Calculated properties

monoclinic Zr4Pt4PbGeSn2 [Cm, #8] was studied in DFT-r2SCAN, where its static relative permittivity equals 20.4.